Computed values

With PET-MAD-S 1.6 (machine-learned potential), we obtain for SrBaB2F10 [Imm2] a highest zone-center phonon frequency of the computed cell of 1109 cm^-1.

With BEEF-vdW, we obtain for CoNb3 [Pm-3n] a highest zone-center phonon frequency of the computed cell of 313.7 cm^-1, an isotropic Poisson ratio (VRH) of 0.307, a polycrystalline longitudinal elastic wave velocity v_l of 5.922 km s⁻¹, a v_t (polycrystal) of 3.123 km s⁻¹ and a θ_D from elastic constants of 409.1 K.

Calculations on TiSnSr2O6 [Fm-3m] with DFT-PBEsol yield a highest zone-center phonon frequency of the computed cell of 820.4 cm^-1.

With SevenNet-l3i5 (machine-learned potential), we obtain for BaSrPt4GeSb3 [I212121] a highest zone-center phonon frequency of the computed cell of 168.3 cm^-1.